At the ωB97M-V with measured sublimation enthalpies level, the reaction MoCp2Cl2(g) + 10/3 O3(g) → Mo(s) + Cl2(g) + 10 CO(g) + 5 H2(g) (remark: this method missed its lab check) shows a ΔrH(298 K) of -17.48 eV. At the harmonic transition-state theory on r2SCAN+rVV10//rev-vdW-DF2 level, the reaction Al(N(CH3)2)2(CH3)* → Al(N(CH3)2)(CH3)* + N(CH3)2* on Al-terminated Al3Ti(110) precovered with 8.6 C per nm² (supercell area of 1.4 nm²) (remark: the same calculation in rev-vdW-DF2 missed its lab check on clean surfaces' barriers; the layer has a lower arrangement that the search missed; the surface itself rearranges; counts from the reactant's rearranged layer; may include a further rebuilding of the surface; any barrier to entering the layer is left out) shows a base-10 logarithm of the reaction probability per incident gas molecule at 300 °C, if not blocked by the layer of 0.0. At the r2SCAN ΔSCF on r2SCAN+rVV10 geometries level, a C atom (in C2H6N; bonded to 3 H and N; one of 2 alike) of the adsorbed product of the step SiMe3(NMe2) → SiMe3* + NMe2* on p(2×1)-O/W(110) (0.5 ML, threefold hollow) (adsorbed at an areal density of 0.88/nm²) (remark: not checked against measurements; the product may have lower forms) shows a core-level C 1s binding-energy shift (relative to C bonded to 3 H and N in gaseous SiMe3(NMe2), after adding the adsorbate-free surface's work function) of -0.89 eV, an initial-state C 1s CLS (ref.: C bonded to 3 H and N in gas-phase DMATMS, work function Φ of the adsorbate-free surface added) of 1.46 eV and a screening part of the carbon 1s core-level shift measured from C with 3 H and one N as bonded neighbours in SiMe3(NMe2) vapour (aligned to the vacuum level by adding the adsorbate-free work function) of -2.35 eV. According to r²SCAN, an O atom (bonded to 1 In and 2 Ga; 3.12 Å from the defect) at interstitial H (charge +1; as a hydroxyl; nearest metals Ga at 2.5 Å, In at 2.7 Å, Zn at 2.8 Å, Ga at 3.1 Å and In at 3.1 Å) in amorphous In-Ga-Zn oxide (In:Ga:Zn = 3:2:1) (remark: such values missed their lab check; a learned potential made the glass; includes a lasting rearrangement of the glass) has a ¹⁷O quadrupolar coupling constant C_Q of 3.83 MHz and a quadrupole asymmetry parameter η of 0.79. At the r2SCAN with HSE06 band edges level, the point defect Pd_Ta in LiNbO3-type lithium tantalate (remark: less sure for a partly filled d or f shell; a charge may not be stable; the host's gap is unsure) shows a trap level Et − Ev (2+/1+) of 1.06 eV, a trap depth Ec − Et (2+/1+) of 4.37 eV, a trap level Et − Ev (1-/2-) of 3.26 eV, a trap depth Ec − Et (1-/2-) of 2.18 eV, a trap level Et − Ev (2-/3-) of 3.44 eV and a trap depth Ec − Et (2-/3-) of 2.00 eV. According to TASK on r2SCAN geometries, O-site-doped In2O3 (Ia-3) with [Cl]/([Cl] + [O]) = 1.04% (4.8×10²⁰ cm⁻³) (regularly spaced neutral dopants, constrained to the pristine r2SCAN cell, no SO coupling) (remark: not checked against measurements) has a n/ND of 1. At the r2SCAN+rVV10 level, pyridine adsorbed on Ge(110), with one H on each top Ge atom (molecularly adsorbed at 0.74 per nm²) shows a net atoms-in-molecules (Bader) charge on the adsorbate of 0.00 e and an adsorbate-induced shift of the vacuum level of -0.22 eV. According to HSE06 on r2SCAN geometries, an O atom (bonded to 1 Ga and 3 Zn; 3.51 Å from the defect) at an O vacancy (charge 0; the missing O was bonded to 2 Ga and 1 Zn; nearest metals Ga at 1.5 Å, Ga at 1.5 Å, Zn at 2.3 Å, Ga at 2.9 Å and Ga at 3.3 Å) in Ga-Zn-O in the amorphous phase (Ga:Zn at. ratio 2:1) (remark: such values missed their lab check; a learned potential made the glass) has a ¹⁷O quadrupolar coupling constant C_Q of 2.83 MHz. At the transition-state theory on r2SCAN+rVV10 level, the reaction O-H* + AlMe3 → O-AlMe2* + CH4 (first ligand exchange) on hydroxylated bixbyite Y2O3(111), with 3.1 bridging OH per nm² (1.94 nm² cell) (remark: this method missed its lab check on barriers; a lower path may exist) shows a log10 k_ads→TS (k in s⁻¹) at 100 °C of -4.8, a log10 k_ads→TS (k in s⁻¹) at 200 °C of -1.1, a log10 k_ads→TS (k in s⁻¹) at 300 °C of 1.3 and a log10 k_ads→TS (k in s⁻¹) at 400 °C of 3.0. According to r²SCAN, a Ga atom (bonded to 5 O; 3.41 Å from the defect) at interstitial H (charge -1; as H on metal; nearest metals Zn at 1.6 Å, Ga at 1.8 Å, Ga at 2.4 Å, Ga at 2.8 Å and Ga at 2.9 Å) in amorphous InGaZnO_x (In/Ga/Zn molar ratio 1/4/1) (remark: such values missed their lab check; a learned potential made the glass; usually not the lowest form at this charge; includes a lasting rearrangement of the glass; the sign means little, as η is near 1) has a nuclear quadrupole coupling constant C_Q of ⁷¹Ga of 10.2 MHz and a quadrupole asymmetry parameter η of 0.91. According to rev-vdW-DF2, CHCHCCHCHCHCCH adsorbed on Rh(100) has a net QTAIM charge on the adsorbate of -0.78 e, a work function change upon adsorption at one adsorbate per 1.16 nm² of -0.84 eV and a highest adsorbate normal-mode frequency (harmonic approximation) of 3038 1/cm. According to PBEsol on HSE06 geometries, an O vacancy with added 2 H (charge +4; 2.0 Å into the amorphous InGaZn4O7 from the interface; nearest its centre are H at 0.8 Å, O at 1.3 Å and O at 1.5 Å) in a stack of bilayer of a-HfO2 on top of a-InGaZn4O7 (remark: atoms' shifts narrowly missed their lab check; one small model of the interface; includes a wider rearrangement of the stack; the passivant doesn't stay bonded at the defect) has an initial-state shift in the 1s binding energy of one oxygen atom caused by the defect centered 4.5 Å away of 0.81 eV, an initial-state shift in the 2p binding energy of one gallium atom caused by the defect centered 4.6 Å away of 0.59 eV, an initial-state shift in the 1s binding energy of one oxygen atom caused by the defect centered 4.7 Å away of 1.50 eV, an initial-state shift in the 2p binding energy of one zinc atom caused by the defect centered 4.8 Å away of 0.36 eV, an initial-state shift in the 3d binding energy of one indium atom caused by the defect centered 5.0 Å away of 0.74 eV and an initial-state shift in the 2p binding energy of one zinc atom caused by the defect centered 5.1 Å away of 0.24 eV.